Calculated properties

Within PW6B95-D3(BJ)//ωB97X-D3(BJ), the gas-phase protolysis Ru(EtCp)(dmpd) + HI → Ru(EtCp)I + Hdmpd (Hdmpd: 2,4-dimethyl-1,3-pentadiene, dmpd: 2,4-dimethylpentadienyl) (remark: the same calculation in ωB97M-V missed its lab check on activation energies; a far lower saddle may exist) is found to have an enthalpy of the singlet transition state for step 2 of 2 relative to the separated reactants at 298 K of 3.3 kJ mol⁻¹. the gas-phase ligand substitution of the iridium acetylacetonate complex Ir(acac)(CO)₂ with BH₃ yielding IrH(CO)₂ and BH₂OC(CH₃)(CHC(CH₃)(O)) (acac: acetylacetonate) was studied in ωB97M-V//ωB97X-D3(BJ) (remark: not checked against measurements), where its enthalpy of the singlet transition state for step 1 of 2 relative to the separated reactants at 298 K equals -23.5 kJ mol⁻¹. Within ωB97M-V//ωB97X-D3(BJ), the gas-phase ligand exchange Ru(Me-amd)2(CO)2 + AlH3 → RuH(Me-amd)(CO)2 + AlH2(Me-amd) (Me-amd: N,N'-dimethylacetamidinate) (remark: not checked against measurements; one step's saddle wasn't found in DFT) is found to have an enthalpy of the singlet transition state for step 1 of 2 relative to the separated reactants at 298 K of -89.8 kJ mol⁻¹. Within ωB97M-V//ωB97X-D3(BJ), the gas-phase oxidative addition NbCp(CO)3 + H2 → NbH2Cp(CO)3 (remark: this method missed its lab check on activation energies) is found to have an enthalpy of the singlet transition state for step 2 of 2 relative to the separated reactants at 298 K of -64.0 kJ mol⁻¹. the gas-phase ligand exchange TiF4 + BCl3 → TiClF3 + BCl2F was studied in PBE0-D3(BJ)//ωB97X-D3(BJ) (remark: not checked against measurements; part of the path wasn't followed, so the barrier may be higher), where its enthalpy of the singlet transition state relative to the separated reactants at 298 K equals 18.6 kJ mol⁻¹. Within CCSD(T)//ωB97X-D3(BJ), the formation of RhH₂I(CO)₃ from RhH(CO)₃ and HI by gas-phase oxidative addition (remark: the same calculation in ωB97M-V missed its lab check on activation energies; part of the path wasn't followed, so the barrier may be higher; its basis overbinds saddles with such heavy atoms, so the barrier is probably too low) is found to have an enthalpy of the singlet transition state relative to the separated reactants at 298 K of -21.9 kJ mol⁻¹. Within r²SCAN-D4//ωB97X-D3(BJ), the gas-phase reaction Si(CH3)2(N(CH3)2)2 + Si(NH2)4 → Si(CH3)2(NH2)(N(CH3)2) + Si(NH2)3(N(CH3)2) (second reactant: a molecular model of an amino group; surface modeled: silicon nitride) (remark: not checked against measurements; one step's saddle wasn't found in DFT) is found to have an enthalpy of the singlet transition state for step 1 of 2 relative to the separated reactants at 298 K of 114.1 kJ mol⁻¹. Within r²SCAN-D4//ωB97X-D3(BJ), the gas-phase addition WOF4 + BH3 → WH(BH2O)F4 (remark: not checked against measurements) is found to have an enthalpy of the singlet transition state for step 1 of 2 relative to the separated reactants at 298 K of -10.6 kJ mol⁻¹. the gas-phase addition of HCHO to MoO₂Br₂ to form Mo(HCOO)(OH)Br₂ was studied in r²SCAN-D4//ωB97X-D3(BJ) (remark: not checked against measurements), where its TS enthalpy at 298 K vs. separated reactants (triplet path, step 2 of 2) equals 208.3 kJ mol⁻¹. Within r²SCAN-D4//ωB97X-D3(BJ), the gas-phase reaction Hf(CH3O)3Cp + Si(NH2)4 → Hf(CH3O)3(NH2) + Si(NH2)3(cyclo[CHCHCHCHCH]) (second reactant: a molecular model of an amino group; surface modeled: silicon nitride) (remark: not checked against measurements; another of the model's groups binds in the highest saddle, which may lie too low) is found to have an enthalpy of the singlet transition state for step 1 of 2 relative to the separated reactants at 298 K of 78.2 kJ mol⁻¹. Within ωB97M-V//ωB97X-D3(BJ), gas-phase silyl group transfer between MoO₂Cl₂ and Si₂H₆ producing MoO₂(SiH₃)Cl and SiH₃Cl (remark: not checked against measurements; DFT didn't confirm the whole path; part of the path wasn't followed, so the barrier may be higher) is found to have an enthalpy of the singlet transition state relative to the separated reactants at 298 K of 119.7 kJ mol⁻¹. the ligand redistribution BCl₃(g) + AlI₃(g) → BCl₂I(g) + AlClI₂(g) was studied in PW6B95-D3(BJ)//ωB97X-D3(BJ) (remark: not checked against measurements), where its enthalpy of the singlet transition state for step 1 of 2 relative to the separated reactants at 298 K equals -17.3 kJ mol⁻¹. Within ωB97M-V//ωB97X-D3(BJ), the ligand redistribution MoO₂Cl₂(g) + AlH₃(g) → MoH(O)₂Cl(g) + AlH₂Cl(g) (remark: not checked against measurements) is found to have an enthalpy of the singlet transition state for step 2 of 2 relative to the separated reactants at 298 K of -59.9 kJ mol⁻¹. the gas-phase ligand exchange GaF3 + BH3 → GaHF2 + BH2F was studied in PBE0-D3(BJ)//ωB97X-D3(BJ) (remark: not checked against measurements), where its enthalpy of the singlet transition state for step 2 of 2 relative to the separated reactants at 298 K equals -104.6 kJ mol⁻¹. the gas-phase oxygen transfer CoCp(CO) + N2O → CoOCp(CO) + N2 was studied in r²SCAN-D4//ωB97X-D3(BJ) (remark: the same calculation in ωB97M-V missed its lab check on activation energies; part of the path wasn't followed, so the barrier may be higher), where its TS enthalpy at 298 K vs. separated reactants (triplet path, step 1 of 2) equals 53.1 kJ mol⁻¹. Within PBE0-D3(BJ)//ωB97X-D3(BJ), the ligand redistribution NbCl₅(g) + AlH₃(g) → NbHCl₄(g) + AlH₂Cl(g) (remark: not checked against measurements) is found to have an enthalpy of the singlet transition state for step 2 of 2 relative to the separated reactants at 298 K of -108.3 kJ mol⁻¹. gas-phase silyl group transfer between MoO₂I₂ and Si₂H₆ producing MoO₂(SiH₃)I and SiH₃I was studied in CCSD(T)//ωB97X-D3(BJ) (remark: not checked against measurements; DFT didn't confirm the whole path; part of the path wasn't followed, so the barrier may be higher; its basis overbinds saddles with such heavy atoms, so the barrier is probably too low), where its enthalpy of the singlet transition state relative to the separated reactants at 298 K equals 122.9 kJ mol⁻¹. Within PW6B95-D3(BJ)//ωB97X-D3(BJ), the gas-phase abstraction MoOF4 + SiCl3 → MoOF3 + SiCl3F (remark: the same calculation in ωB97M-V missed its lab check on activation energies; part of the path wasn't followed, so the barrier may be higher) is found to have a transition-state enthalpy at 298 K (relative to the separated reactants, doublet path) of -24.9 kJ/mol. Within r²SCAN-D4//ωB97X-D3(BJ), the gas-phase ligand exchange Ni(CH2CHCH2)Cp + AlH(CH3)2 → NiHCp + Al(CH2CHCH2)(CH3)2 (remark: not checked against measurements; spin-contaminated) is found to have an enthalpy of the singlet transition state for step 1 of 2 relative to the separated reactants at 298 K of 2.6 kJ mol⁻¹. the formation of RuHCl(CO)₄ from Ru(CO)₄ and HCl by gas-phase oxidative addition was studied in r²SCAN-D4//ωB97X-D3(BJ) (remark: the same calculation in ωB97M-V missed its lab check on activation energies; part of the path wasn't followed, so the barrier may be higher), where its enthalpy of the singlet transition state relative to the separated reactants at 298 K equals -25.7 kJ mol⁻¹. the ligand redistribution SiBr₄(g) + AlH(CH₃)₂(g) → SiHBr₃(g) + Al(CH₃)₂Br(g) was studied in PBE0-D3(BJ)//ωB97X-D3(BJ) (remark: not checked against measurements), where its enthalpy of the singlet transition state for step 2 of 2 relative to the separated reactants at 298 K equals -25.2 kJ mol⁻¹. gas-phase silyl group transfer between NbF₅ and Si₂H₆ producing Nb(SiH₃)F₄ and SiH₃F was studied in PBE0-D3(BJ)//ωB97X-D3(BJ) (remark: not checked against measurements; part of the path wasn't followed, so the barrier may be higher), where its enthalpy of the singlet transition state relative to the separated reactants at 298 K equals 89.2 kJ mol⁻¹. the gas-phase ligand exchange MoCp(CO)2(NO) + AlH3 → MoH(CO)2(NO) + AlH2Cp was studied in ωB97M-V//ωB97X-D3(BJ) (remark: not checked against measurements; one step's saddle wasn't found in DFT), where its enthalpy of the singlet transition state for step 1 of 2 relative to the separated reactants at 298 K equals 30.0 kJ mol⁻¹. the gas-phase insertion MoH2Cp2 + SiCl2 → MoH(SiHCl2)Cp2 was studied in r²SCAN-D4//ωB97X-D3(BJ) (remark: the same calculation in ωB97M-V missed its lab check on activation energies; part of the path wasn't followed, so the barrier may be higher), where its enthalpy of the singlet transition state relative to the separated reactants at 298 K equals -8.0 kJ mol⁻¹. Within PBE0-D3(BJ)//ωB97X-D3(BJ), the gas-phase addition of NH₃ to MoO₂I₂ to form Mo(NH₂O)(OH)I₂ (remark: not checked against measurements; part of the path wasn't followed, so the barrier may be higher) is found to have a TS enthalpy at 298 K vs. separated reactants (triplet path, step 1 of 2) of 255.5 kJ mol⁻¹. Within CCSD(T)//ωB97X-D3(BJ), the gas-phase insertion reaction of SiF₂ with MoO₂Br₂ giving MoO₂(SiBrF₂)Br (remark: the same calculation in ωB97M-V missed its lab check on activation energies; a lower saddle may exist; part of the path wasn't followed, so the barrier may be higher; its basis overbinds saddles with such heavy atoms, so the barrier is probably too low) is found to have an enthalpy of the singlet transition state relative to the separated reactants at 298 K of 5.7 kJ mol⁻¹. the ligand redistribution NbF₅(g) + AlH₃(g) → NbHF₄(g) + AlH₂F(g) was studied in PW6B95-D3(BJ)//ωB97X-D3(BJ) (remark: not checked against measurements), where its enthalpy of the singlet transition state for step 2 of 2 relative to the separated reactants at 298 K equals -93.2 kJ mol⁻¹. the gas-phase silylation Rh(C2H4)2(acac) + SiH4 → Rh(C2H4)2(SiH3) + Hacac (Hacac: acetylacetone (enol), acac: acetylacetonate) was studied in PBE0-D3(BJ)//ωB97X-D3(BJ) (remark: not checked against measurements), where its enthalpy of the singlet transition state for step 1 of 2 relative to the separated reactants at 298 K equals 18.7 kJ mol⁻¹. Within ωB97M-V//ωB97X-D3(BJ), the gas-phase ligand exchange TiI4 + BCl3 → TiClI3 + BCl2I (remark: not checked against measurements) is found to have an enthalpy of the singlet transition state for step 1 of 2 relative to the separated reactants at 298 K of 38.1 kJ mol⁻¹. Within PW6B95-D3(BJ)//ωB97X-D3(BJ), the gas-phase ligand exchange Co(acac)2 + BH3 → CoH(acac) + BH2OC(CH3)(CHC(CH3)(O)) (acac: acetylacetonate) (remark: not checked against measurements) is found to have a transition-state enthalpy at 298 K (relative to the separated reactants, quartet path, step 1 of 2) of -86.1 kJ/mol. the gas-phase reaction Ru(cyclo[CHCHCHCHN])(EtCp) + Si(NH2)4 → Ru(EtCp)(NH2) + Si(NH2)3(cyclo[NCHCHCHCH]) (second reactant: a molecular model of an amino group; surface modeled: silicon nitride) was studied in r²SCAN-D4//ωB97X-D3(BJ) (remark: not checked against measurements), where its enthalpy of the singlet transition state for step 2 of 2 relative to the separated reactants at 298 K equals 83.8 kJ mol⁻¹. Within ωB97M-V//ωB97X-D3(BJ), the gas-phase silylation Rh(acac)(cod) + SiH4 → Rh(SiH3)(cod) + Hacac (Hacac: acetylacetone (enol), acac: acetylacetonate, cod: 1,5-cyclooctadiene) (remark: not checked against measurements) is found to have an enthalpy of the singlet transition state for step 1 of 2 relative to the separated reactants at 298 K of 28.3 kJ mol⁻¹.